| formula | case | method | remark | result |
|---|---|---|---|---|
| isolated neutral Mn–Bi diatomic system | lowest electronic state found, head-on collision, by centre-of-mass energy | scalar-relativistic LDA | not checked against measurements; lacks spin-orbit coupling, which matters here | distance of closest approach (at 1 eV) 1.928 Å; distance of closest approach (at 3 eV) 1.835 Å; distance of closest approach (at 10 eV) 1.659 Å; distance of closest approach (at 30 eV) 1.436 Å; distance of closest approach (at 100 eV) 1.156 Å |
| isolated neutral Sc–Cu diatomic system | lowest electronic state found, head-on collision, by centre-of-mass energy | scalar-relativistic LDA | not checked against measurements | distance of closest approach (at 1 eV) 1.658 Å; distance of closest approach (at 3 eV) 1.556 Å; distance of closest approach (at 10 eV) 1.372 Å; distance of closest approach (at 30 eV) 1.168 Å; distance of closest approach (at 100 eV) 0.925 Å; distance of closest approach (at 300 eV) 0.707 Å |
| isolated neutral N–Fe diatomic system | lowest electronic state found, head-on collision, by centre-of-mass energy | scalar-relativistic r2SCAN | not checked against measurements | distance of closest approach (at 1 eV) 1.216 Å; distance of closest approach (at 3 eV) 1.162 Å; distance of closest approach (at 10 eV) 1.045 Å; distance of closest approach (at 30 eV) 0.890 Å; distance of closest approach (at 100 eV) 0.701 Å; distance of closest approach (at 300 eV) 0.537 Å |
| an isolated pair of neutral Ca and La atoms | lowest electronic state found, head-on collision, by centre-of-mass energy | scalar-relativistic PBE0 | not checked against measurements | distance of closest approach (at 1000 eV) 0.607 Å; distance of closest approach (at 3000 eV) 0.4224 Å |
| isolated neutral Fe–Pb diatomic system | lowest electronic state found, head-on collision, by centre-of-mass energy | scalar-relativistic CCSD(T) | not checked against measurements | distance of closest approach (at 300 eV) 0.898 Å |
| isolated neutral Na–Nb diatomic system | lowest electronic state found, head-on collision, by centre-of-mass energy | scalar-relativistic LDA | not checked against measurements | distance of closest approach (at 1 eV) 2.035 Å; distance of closest approach (at 3 eV) 1.803 Å; distance of closest approach (at 10 eV) 1.506 Å; distance of closest approach (at 30 eV) 1.247 Å; distance of closest approach (at 100 eV) 0.942 Å; distance of closest approach (at 300 eV) 0.695 Å |
| isolated neutral Li–Cu diatomic system | lowest electronic state found, head-on collision, by centre-of-mass energy | scalar-relativistic CCSD(T) | not checked against measurements | distance of closest approach (at 1000 eV) 0.2632 Å; distance of closest approach (at 3000 eV) 0.1554 Å |
| isolated neutral F–Zn diatomic system | lowest electronic state found, head-on collision, by centre-of-mass energy | scalar-relativistic ωB97M-V | not checked against measurements | distance of closest approach (at 1 eV) 1.372 Å; distance of closest approach (at 3 eV) 1.313 Å; distance of closest approach (at 10 eV) 1.192 Å; distance of closest approach (at 30 eV) 1.029 Å; distance of closest approach (at 100 eV) 0.808 Å; distance of closest approach (at 300 eV) 0.592 Å |
| an isolated pair of neutral O and S atoms | lowest electronic state found, head-on collision, by centre-of-mass energy | scalar-relativistic Hartree-Fock | not checked against measurements | distance of closest approach (at 1 eV) 1.197 Å; distance of closest approach (at 3 eV) 1.151 Å; distance of closest approach (at 10 eV) 1.055 Å; distance of closest approach (at 30 eV) 0.921 Å; distance of closest approach (at 100 eV) 0.739 Å; distance of closest approach (at 300 eV) 0.531 Å |
| an isolated pair of neutral He and Be atoms | lowest electronic state found, head-on collision, by centre-of-mass energy | scalar-relativistic MP2 | not checked against measurements | distance of closest approach (at 1000 eV) 0.0790 Å |
| an isolated pair of neutral Cs and Pt atoms | lowest electronic state found, head-on collision, by centre-of-mass energy | scalar-relativistic CCSD(T) | not checked against measurements; less sure, as one determinant describes the pair poorly | distance of closest approach (at 1000 eV) 0.776 Å |
| isolated neutral Al–Co diatomic system | lowest electronic state found, head-on collision, by centre-of-mass energy | scalar-relativistic PBE0 | not checked against measurements | distance of closest approach (at 1000 eV) 0.442 Å; distance of closest approach (at 3000 eV) 0.2926 Å |
| an isolated pair of neutral K and Hg atoms | lowest electronic state found, head-on collision, by centre-of-mass energy | scalar-relativistic ωB97M-V | not checked against measurements | distance of closest approach (at 1 eV) 2.571 Å; distance of closest approach (at 3 eV) 2.212 Å; distance of closest approach (at 10 eV) 1.792 Å; distance of closest approach (at 30 eV) 1.455 Å; distance of closest approach (at 100 eV) 1.130 Å; distance of closest approach (at 300 eV) 0.871 Å |
| an isolated pair of neutral Co and Ag atoms | lowest electronic state found, head-on collision, by centre-of-mass energy | scalar-relativistic MP2 | not checked against measurements | distance of closest approach (at 1 eV) 1.857 Å; distance of closest approach (at 3 eV) 1.753 Å; distance of closest approach (at 10 eV) 1.563 Å; distance of closest approach (at 300 eV) 0.824 Å; distance of closest approach (at 1000 eV) 0.607 Å; distance of closest approach (at 3000 eV) 0.4344 Å |
| isolated neutral Ru–I diatomic system | lowest electronic state found, head-on collision, by centre-of-mass energy | scalar-relativistic PBE0 | not checked against measurements | distance of closest approach (at 1000 eV) 0.715 Å; distance of closest approach (at 3000 eV) 0.515 Å |
| an isolated pair of neutral H and Au atoms | lowest electronic state found, head-on collision, by centre-of-mass energy | scalar-relativistic CCSD(T) | not checked against measurements | distance of closest approach (at 1000 eV) 0.226 Å; distance of closest approach (at 3000 eV) 0.1319 Å |
| an isolated pair of neutral C and Ga atoms | lowest electronic state found, head-on collision, by centre-of-mass energy | scalar-relativistic CCSD(T) | not checked against measurements | distance of closest approach (at 1 eV) 1.455 Å; distance of closest approach (at 3 eV) 1.367 Å; distance of closest approach (at 10 eV) 1.203 Å; distance of closest approach (at 30 eV) 0.995 Å; distance of closest approach (at 100 eV) 0.739 Å; distance of closest approach (at 300 eV) 0.541 Å |
| isolated neutral Ga–As diatomic system | lowest electronic state found, head-on collision, by centre-of-mass energy | scalar-relativistic CCSD(T) | not checked against measurements | distance of closest approach (at 1 eV) 1.786 Å; distance of closest approach (at 3 eV) 1.677 Å; distance of closest approach (at 10 eV) 1.486 Å; distance of closest approach (at 30 eV) 1.262 Å; distance of closest approach (at 100 eV) 1.005 Å; distance of closest approach (at 300 eV) 0.799 Å |
| an isolated pair of neutral Ar and Re atoms | lowest electronic state found, head-on collision, by centre-of-mass energy | scalar-relativistic CCSD(T) | not checked against measurements | distance of closest approach (at 300 eV) 0.840 Å; distance of closest approach (at 1000 eV) 0.602 Å |
| isolated neutral O–Xe diatomic system | lowest electronic state found, head-on collision, by centre-of-mass energy | scalar-relativistic Hartree-Fock | not checked against measurements | distance of closest approach (at 1000 eV) 0.4774 Å; distance of closest approach (at 3000 eV) 0.3097 Å |
| isolated neutral O–Ba diatomic system | lowest electronic state found, head-on collision, by centre-of-mass energy | scalar-relativistic r2SCAN | not checked against measurements | distance of closest approach (at 1000 eV) 0.4767 Å; distance of closest approach (at 3000 eV) 0.3117 Å |
| isolated neutral Cd–Re diatomic system | lowest electronic state found, head-on collision, by centre-of-mass energy | scalar-relativistic ωB97M-V | not checked against measurements | distance of closest approach (at 300 eV) 0.976 Å; distance of closest approach (at 1000 eV) 0.738 Å; distance of closest approach (at 3000 eV) 0.543 Å |
| isolated neutral Ar–Tc diatomic system | lowest electronic state found, head-on collision, by centre-of-mass energy | scalar-relativistic Hartree-Fock | not checked against measurements | distance of closest approach (at 1 eV) 2.585 Å; distance of closest approach (at 3 eV) 2.103 Å; distance of closest approach (at 10 eV) 1.712 Å; distance of closest approach (at 30 eV) 1.381 Å; distance of closest approach (at 100 eV) 1.053 Å; distance of closest approach (at 300 eV) 0.809 Å |
| isolated neutral Li–Nb diatomic system | lowest electronic state found, head-on collision, by centre-of-mass energy | scalar-relativistic ωB97M-V | not checked against measurements | distance of closest approach (at 1000 eV) 0.3138 Å; distance of closest approach (at 3000 eV) 0.1803 Å |
| an isolated pair of neutral Sr and Hg atoms | lowest electronic state found, head-on collision, by centre-of-mass energy | scalar-relativistic CCSD(T) | not checked against measurements | distance of closest approach (at 1 eV) 2.698 Å; distance of closest approach (at 3 eV) 2.337 Å; distance of closest approach (at 10 eV) 1.910 Å; distance of closest approach (at 30 eV) 1.558 Å; distance of closest approach (at 100 eV) 1.231 Å; distance of closest approach (at 300 eV) 0.973 Å |
| isolated neutral Ne–Xe diatomic system | lowest electronic state found, head-on collision, by centre-of-mass energy | scalar-relativistic MP2 | the same calculation in r2SCAN missed its lab check on noble gases' repulsion below 80 eV | distance of closest approach (at 1000 eV) 0.509 Å; distance of closest approach (at 3000 eV) 0.3378 Å |
| an isolated pair of neutral N and S atoms | lowest electronic state found, head-on collision, by centre-of-mass energy | scalar-relativistic LDA | not checked against measurements | distance of closest approach (at 1000 eV) 0.3166 Å; distance of closest approach (at 3000 eV) 0.1871 Å |
| an isolated pair of neutral I and Hf atoms | lowest electronic state found, head-on collision, by centre-of-mass energy | scalar-relativistic CCSD(T) | not checked against measurements; lacks spin-orbit coupling, which matters here; less sure, as one determinant describes the pair poorly | distance of closest approach (at 1 eV) 2.058 Å; distance of closest approach (at 3 eV) 1.980 Å; distance of closest approach (at 10 eV) 1.810 Å |
| isolated neutral Ga–Ag diatomic system | lowest electronic state found, head-on collision, by centre-of-mass energy | scalar-relativistic r2SCAN | not checked against measurements | distance of closest approach (at 1 eV) 1.861 Å; distance of closest approach (at 3 eV) 1.760 Å; distance of closest approach (at 10 eV) 1.575 Å; distance of closest approach (at 30 eV) 1.359 Å; distance of closest approach (at 100 eV) 1.106 Å; distance of closest approach (at 300 eV) 0.866 Å |
| an isolated pair of neutral Be and Fe atoms | lowest electronic state found, head-on collision, by centre-of-mass energy | scalar-relativistic LDA | not checked against measurements | distance of closest approach (at 1 eV) 1.346 Å; distance of closest approach (at 3 eV) 1.246 Å; distance of closest approach (at 10 eV) 1.059 Å; distance of closest approach (at 30 eV) 0.857 Å; distance of closest approach (at 100 eV) 0.648 Å; distance of closest approach (at 300 eV) 0.459 Å |
| an isolated pair of neutral K and Rh atoms | lowest electronic state found, head-on collision, by centre-of-mass energy | scalar-relativistic Hartree-Fock | not checked against measurements | distance of closest approach (at 3000 eV) 0.3932 Å |
| isolated neutral N–Pb diatomic system | lowest electronic state found, head-on collision, by centre-of-mass energy | scalar-relativistic ωB97M-V | not checked against measurements; lacks spin-orbit coupling, which matters here | distance of closest approach (at 1 eV) 1.580 Å; distance of closest approach (at 3 eV) 1.508 Å; distance of closest approach (at 10 eV) 1.364 Å; distance of closest approach (at 30 eV) 1.175 Å; distance of closest approach (at 100 eV) 0.927 Å; distance of closest approach (at 300 eV) 0.702 Å |